Compound; Space group; Theory; Remark; Mixing energy relative to BaPtSnGe2 and BaPtSbGe2 in the I4mm structure [meV atom⁻¹]
Ba2Pt2SnSbGe4; Amm2; LAK; doubtful: it includes the strain energy of another functional's geometry; 1.967